## NiSi [Pnma], H migration by the interstitial mechanism
RPBE on rescaled r²SCAN geometries results
remark: not checked against measurements
[010] migration barrier ΔE_mig without zero-point vibrational energy (ZPVE): 0.29 eV
E_m along [010] (incl. r2SCAN ZPE): 0.30 eV